First-principles data

When trigonal Ru9Mo2Nb (space group #164) is calculated with r2SCAN+rVV10, the DOS within ~0.4 eV of EF is 0.946 states/eV per atom and the alloy formation enthalpy from the Pm-3m parent compounds NbRu3 and MoRu3 is -3.325 meV/atom.
When orthorhombic Pt2La4Si5Ge (space group #42) is calculated with HSE06, the DOS within ~0.4 eV of EF is 0.367 states/eV per atom and the alloy formation enthalpy from the Pmm2 parent compounds La2PtGe3 and La2PtSi3 is -5.249 meV/atom.
We ran r²SCAN on Ba3MgGe2 (space group Pn-3m) and found that its DOS within ~0.4 eV of EF is 0.583 states/eV per atom.
We ran HSE06 on hexagonal AlV3C2 (space group #194) and found that its DOS within ~0.4 eV of EF is 0.349 states/eV per atom, its Voigt–Reuss–Hill shear modulus is 169.4 GPa, its E_Hill is 405.4 GPa, its second-order elastic constant C11 is 449.4 GPa, its second-order elastic constant C12 is 94.06 GPa and its second-order elastic constant C13 is 129.2 GPa.
We ran PBEsol on TaMo3 (space group Immm) and found that its DOS within ~0.4 eV of EF is 0.500 states/eV per atom.
We ran HSE06 on cubic Ga4YSr (space group #216) and found that its DOS within ~0.4 eV of EF is 0.397 states/eV per atom and its highest Gamma-point phonon wavenumber of the calculated cell is 213.7 cm^-1.
We ran r²SCAN on orthorhombic WSO2 (space group #65) and found that its DOS within ~0.4 eV of EF is 0.256 states/eV per atom and its highest Gamma-point phonon wavenumber of the calculated cell is 930.3 cm^-1.
When orthorhombic Cu3Au3Ti2ZrHf3 (space group #35) (+2.4% axial strain along [001] at fixed cross-section) is calculated with PBEsol, the DOS within ~0.4 eV of EF is 0.556 states/eV per atom, the total energy per atom referenced to zero strain is 6.117 meV/atom and the uniaxial stress σ (positive in tension) is 4.680 GPa.
We ran r²SCAN on B5N3AsP (space group Amm2) and found that its DOS within ~0.4 eV of EF is 0.127 states/eV per atom and its highest Gamma-point phonon wavenumber of the calculated cell is 1459 cm^-1.
When orthorhombic AlVTa (space group #74) is calculated with r2SCAN+SOC, the DOS within ~0.4 eV of EF is 0.756 states/eV per atom.
When orthorhombic TiHfSe4 (space group #31) (in the unit cell of HfTiS4) is calculated with WC, the DOS within ~0.4 eV of EF is 0.342 states/eV per atom.
When CdSnSe (space group P3m1) is calculated with LDA, the DOS within ~0.4 eV of EF is 0.351 states/eV per atom.
When orthorhombic Cu4CdCaO6 (space group #25) (ε_biax = +1.5% in the (100) plane) is calculated with OFR2, the DOS within ~0.4 eV of EF is 0.291 states/eV per atom.
We ran HSE06 on monoclinic Cu3Co3La3Ca2Li (space group #5) (remark: doubtful: this method may have relaxed the cell to another structure than the given one) and found that its DOS within ~0.4 eV of EF is 0.463 states/eV per atom and its alloy formation enthalpy from the Amm2 parent compounds CaLaCoCu and LiLaCoCu is 6.805 meV/atom.
We ran r²SCAN on tetragonal NbTiN (space group #129) and found that its DOS within ~0.4 eV of EF is 0.512 states/eV per atom and its highest Gamma-point phonon wavenumber of the calculated cell is 595.4 cm^-1.
We ran HSE06 on tetragonal Pt8IrCo (space group #83) and found that its DOS within ~0.4 eV of EF is 0.711 states/eV per atom, its spin polarisation in the vicinity of the Fermi level is -16.44 % and its highest spin magnetic moment among all atomic sites is 2.529 μ_B.